Calculated properties

a parallel bilayer of InSe in AbbA AbbA stacking, at -2% biaxial strain, sites lettered from the bottom, anions in capitals by r²SCAN+rVV10 (remark: not checked against measurements) -> relative energy with respect to AbbA BccB stacking 77.47 meV per unit cell, distance from the top atomic plane of the lower layer to the bottom atomic plane of the upper layer 3.869 angstrom
gas-phase reaction SiF3(NiPr2) → SiF3(NHiPr) + propene by ωB97M-V//PBE0-D3(BJ) (remark: not checked against measurements) -> enthalpy of activation at 298 K (one step) 291.1 kJ mol⁻¹, Gibbs free energy of activation at 298 K and 1 bar (one step) 289 kJ mol⁻¹, Gibbs free energy of activation at 500 K and 1 bar (one step) 289 kJ mol⁻¹, Gibbs free energy of activation at 700 K and 1 bar (one step) 288 kJ mol⁻¹
intermediate in the gas-phase ligand-exchange reaction GaF3 + AlCl3 → GaClF2 + AlCl2F, total spin 0, having both the existing and the new bonds by r²SCAN-D4//ωB97X-D3(BJ) (remark: not checked against measurements) -> ΔH(298 K) relative to separated reactants -189.6 kJ mol⁻¹
the reaction BHN(C(CH3)(NCH3))(CH3)* → BN(C(CH3)(NCH3))(CH3)* + H* on Rh(111) by rev-vdW-DF2 (remark: not checked against measurements) -> reaction energy for separately adsorbed reactants and products -0.42 eV
6-layer MoSe2 with AbA BcB CaC AbA BcB CaC stacking, stacking order: bottom → top, anions: uppercase by r²SCAN+rVV10 -> a (constrained to the monolayer lattice constant aML) 3.302 angstrom, potential step ΔV (upper minus lower vacuum) -249.6 mV, out-of-plane dipole moment per unit area P_2D (positive upward) -2.210 pC/m
the gas-phase reaction SiMe3(OEt) + H2O → SiMe2(OH)(OEt) + CH4 by PBE0-D3(BJ) -> absolute value of the TS imaginary frequency 861 cm-1, O-H distance of the breaking bond at the TS 1.081 angstrom, Si-C distance of the breaking bond at the TS 2.233 angstrom, forming C-H bond length in the transition state 1.539 angstrom, forming Si-O bond length in the transition state 1.907 angstrom
clean W(110), reaction Hf(NEtMe)4 → Hf(NEtMe)3* + NEtMe* (Hf(NEtMe)4 = tetrakis(ethylmethylamido)hafnium) at a full inhibitor layer of pyridine (bound by pyridine → C5H4N* + ½ H2; 4.7 per nm²), less one molecule per cell,, slab cell with a surface area of 1.48 nm² by r²SCAN+rVV10 (remark: not checked against measurements; from a constrained structure, not a true saddle) -> saddle-point energy relative to the isolated reactants 2.34 eV, activation energy from the adsorbed state 3.48 eV, inhibitor-induced shift in transition-state energy (inhibited minus uninhibited surface, each at its best site) 5.61 eV
InGaZnO4 (R3m) with F on 2.78% of the O sites (1.4×10²¹ cm⁻³), crystal with Ga and Zn in separate layers, periodic array of neutral dopants, site beside 1 Ga and 3 Zn, at the undoped r2SCAN lattice, site symmetry m, no spin-orbit coupling by LAK on r²SCAN geometries (remark: the same calculation in HSE06 missed its lab check; another form is close in energy, and other methods may prefer it) -> optical bandgap increase with EF raised rigidly in the undoped host bands to give the same electron count 1.323 eV, electron effective mass from the plasma frequency (undoped host, rigid bands, same n) 0.466 mₑ, unscreened free-carrier plasma energy from rigid filling of the undoped host's conduction bands to the same electron concentration 2.01 eV
gaseous (SiMe2OMe)2O, name: 1,3-dimethoxytetramethyldisiloxane by binary-encounter-Bethe (BEB) theory on Hartree-Fock orbitals with an ωB97M-V threshold (remark: not checked against measurements) -> electron-impact ionization rate constant (Maxwellian EEDF, Te = 2 eV) 3e-16 m³/s, electron-impact ionization rate constant (Maxwellian EEDF, Te = 3 eV) 3.1e-15 m³/s, electron-impact ionization rate constant (Maxwellian EEDF, Te = 5 eV) 2.5e-14 m³/s, electron-impact ionization rate constant (Maxwellian EEDF, Te = 10 eV) 1.6e-13 m³/s
reaction Ir(EtCp)(chd)* → Ir(cyclo[C(CHCH3)CHCHCHCH])(chd)* + H* on Ir(211), chd: 1,3-cyclohexadiene by harmonic transition-state theory on r²SCAN+rVV10//rev-vdW-DF2 (remark: the same calculation in rev-vdW-DF2 missed its lab check on barriers; the saddle is mainly another motion than the bond's breaking) -> 200 °C forward rate constant, log10(k/s⁻¹) 9.9, 300 °C forward rate constant, log10(k/s⁻¹) 10.3, 400 °C forward rate constant, log10(k/s⁻¹) 10.6, log₁₀(k_−1/s⁻¹), reverse step, per site with θ = 1 for each reacting adsorbate, T = 300 °C -2.1, log10 of the reactive sticking coefficient at 300 °C 0.0
the reaction RuO4(g) + 4 SiH4(g) → Ru(s) + 4 SiH3OH(g) by optB88-vdW//rev-vdW-DF2 (remark: this method missed its lab check, putting depositions too far uphill) -> reaction energy without zero-point or thermal corrections -8.83 eV, ΔG_rxn (200 °C, each gas at 1 bar) -8.17 eV, ΔG_rxn (300 °C, each gas at 1 bar) -8.13 eV, ΔG_rxn (400 °C, each gas at 1 bar) -8.10 eV
C (Fd-3m, cubic), Sb at a substitutional site (Sb(C)), optimal growth conditions for doping, Sb at 0 eV and C at 0.12 eV on a chemical-potential scale where the pure elements are 0 by r²SCAN with HSE06 band edges (remark: not converged with the cell's size; not checked against measurements) -> energy of formation for net charge +1 with the electron chemical potential at the VBM 12.39 eV, energy of formation for net charge 0 with the electron chemical potential at the VBM 17.45 eV, midgap formation energy 15.04 eV
single gas-phase pair of neutral Br and Rh atoms, head-on impact, CM-frame energies, lowest electronic state obtained by scalar-relativistic LDA (remark: not checked against measurements) -> r_min at 1000 eV 0.642 angstrom, r_min at 3000 eV 0.4619 angstrom
a free-standing (001) film of 2 cation layers cut from tetragonal (P42/nmc) HfO2, indexed on a 3.6 × 3.6 × 5.2 Å cell, bare, held to its symmetry by r²SCAN on r²SCAN+rVV10 geometries (remark: not checked against measurements) -> E(parent bulk) − E(monoclinic P21/c bulk) 147.5 meV per cation
clean Al(111), Cl atom (bonded to Al of the surface) of adsorbed atomic Cl, coverage 0.91 × 10¹⁴ cm⁻² by PBEsol ΔSCF on r²SCAN+rVV10 geometries (remark: its lab check passed, but had no case like this) -> Cl 2p3/2 binding energy (referenced to the Fermi level, calibrated to one measured line) 198.20 eV
O vacancy capturing one H in amorphous In-Ga-O (In:Ga = 1:2) by r2SCAN (remark: a learned potential made the glass; not checked against measurements) -> standard deviation over sites of the lowest single-hop migration barrier for H moving between metal atoms, charge state +1 0.73 eV, standard deviation over sites of the lowest single-hop barrier, charge +1, from H on metal to a hydroxyl 0.22 eV